Formula  Symmetry  Case  Method  Remark  Result
Sr2CuZnO4  P4/mmm  -1% biaxial strain in the (001) plane  r²SCAN  -  strain normal to the (001) plane 0.485 %
orthorhombic Al2GaScN4  Cmmm, No. 65  -  r²SCAN  -  hole mass (harmonic mean over directions) 0.602 m_e
cubic Gd3MgO  Pm-3m, No. 221  -  HSE  not the ground state  lowest optical phonon at the zone centre (negative if imaginary) 89.54 cm⁻¹
trigonal SnPb2S2Te  P3m1, No. 156  -  LDA  -  formation energy -0.5 eV per atom
monoclinic CdSnSeTe  Pm, No. 6  at the lattice parameters of SnGeSeTe  SevenNet-l3i5 (machine-learned potential)  without LO-TO splitting  highest zone-center phonon frequency 124 cm⁻¹
tetragonal MgNaRbCl4  I4mm, No. 107  -  HSE  -  computed band gap 5.9 eV
CsBrI2  R-3m  -  AFQMC  -  cohesive energy 2.131 eV/atom
hexagonal delafossite CuYO2  -  under uniaxial strain of -1.6% in the [0001] direction  r²SCAN  -  volume 15 Å³ per atom
Ta2GaC  R3m  -  HSE  -  formation energy -0.7 eV per atom
Ti2CuAs4  P-4m2  -  MACE-MPA-0 (machine-learned potential)  -  lowest optical phonon at the zone centre (negative if imaginary) 86.79 cm⁻¹
trigonal Zn2MgF6  P-31m, No. 162  at 12 GPa  GGA-PBEsol  -  volume 10 Å³ per atom
orthorhombic Ca2SrSSe2  Immm, No. 71  (001) biaxial strain, ε = -1.2%  r²SCAN  -  static dielectric constant 11
tetragonal Bi4AuIn3  I-42m, No. 121  at the lattice parameters of In3AuSb4  r²SCAN  -  mean distance to the nearest neighbour 2.747 Å; mean distance from the Bi site to its 4 nearest neighbours 2.799 Å
In3GaSbAs3  Amm2  -  LDA  without LO-TO splitting  highest zone-center phonon frequency 237 cm⁻¹
cubic TiNH  F-43m, No. 216  at the lattice parameters of ZrNH  HSE  doubtful  lowest optical phonon at the zone centre (negative if imaginary) -302.6 cm⁻¹
orthorhombic CuAuZr2  Pmm2, No. 25  -  HSE12s+SOC  -  computed band gap 0.0 eV